Simulation summary

ordered Cd0.5Hg0.25Zn0.25Se (space group Amm2, No. 38), neutral missing Hg atom, 32-site supercell by optB86b-vdW (remark: doubtful) -> net spin magnetic moment per cell 0.002 μ_B
In7As2Sb5 (space group P1, No. 1), neutral native Sb interstitial, 42-site supercell by HSE12s (remark: doubtful) -> net spin magnetic moment per cell 1 μ_B
Y2Mo2O7 (space group Fd-3m), Ca substituting for Y, 1 in 8 by HISS -> net spin magnetic moment per cell 15 μ_B, largest single-site spin moment (m_max) 1.339 μ_B
RbSnBi (space group P63mc), Ga substituting for Sn, 1 in 8 by mBEEF (remark: doubtful: the moment doesn't fit the electron count, so bands are partly filled on this k-mesh) -> net spin magnetic moment per cell 0.778 μ_B, largest single-site spin moment (m_max) 0.115 μ_B
NaBaIrH6 (space group F-43m), neutral Ba vacancy, 72-atom cell by r2SCAN -> net spin magnetic moment per cell 2 μ_B, largest single-site spin moment (m_max) 0.333 μ_B
M'-TaYO4 (space group P2/c, No. 13), Ca on the Y site, sublattice concentration 1/4 by N12 -> net spin magnetic moment per cell 0.944 μ_B, largest single-site spin moment (m_max) 0.065 μ_B
WSnCu6Se8 (space group F-43m, No. 216), Mn on the Cu site, sublattice concentration 1/24 by r2SCAN -> net spin magnetic moment per cell 4 μ_B, largest single-site spin moment (m_max) 3.989 μ_B
Li5PS4Cl2 (space group Amm2, No. 38), Bi on the S site (4-fold site), 25% Bi substitution by PBEsol (remark: doubtful) -> net spin magnetic moment per cell 0.327 μ_B, largest single-site spin moment (m_max) 0.081 μ_B
SnP2O6F2 (space group P-3, No. 147), Si on the P site, sublattice concentration 1/6 by r²SCAN+D3(BJ) -> net spin magnetic moment per cell 1 μ_B, largest single-site spin moment (m_max) 0.266 μ_B
GeSb2Te4 (space group R3m, No. 160), Pd on the Sb site (site 2 of 2), sublattice concentration 1/8 by rVV10 -> net spin magnetic moment per cell 1.022 μ_B, largest single-site spin moment (m_max) 0.285 μ_B
In3ZnAsSe4 (space group P1, No. 1), Ge on the In site (site 2 of 3), sublattice concentration 1/12 by PBEsol (remark: doubtful: the moment doesn't fit the electron count, so bands are partly filled on this k-mesh) -> net spin magnetic moment per cell 0.888 μ_B, largest single-site spin moment (m_max) 0.133 μ_B
tetragonal VLaO4 (space group I41/amd, No. 141), Sr on the La site, sublattice concentration 1/6 by PBEsol -> net spin magnetic moment per cell 0.905 μ_B, largest single-site spin moment (m_max) 0.056 μ_B
AcOBr (space group P4/nmm, No. 129), neutral native Ac interstitial, 24-site supercell by LDA -> net spin magnetic moment per cell 0.988 μ_B, largest single-site spin moment (m_max) 0.231 μ_B
La3SeO3 (space group R-3, No. 148), neutral native La interstitial, 28-site supercell by PBEsol (remark: doubtful: the cell isn't fully relaxed) -> net spin magnetic moment per cell 1.01 μ_B, largest single-site spin moment (m_max) 0.061 μ_B
α-As2Te3 (space group C2/m, No. 12), Cr on the Te site (site 3 of 3), sublattice concentration 1/18 by RS-DDH (remark: doubtful: the k-mesh, or the interpolation on it, may be too coarse) -> net spin magnetic moment per cell 4 μ_B
Al2Ni3Co (space group P4mm, No. 99), neutral missing Ni atom (site 2 of 3), 24-site supercell by SCAN (remark: doubtful) -> net spin magnetic moment per cell 6.362 μ_B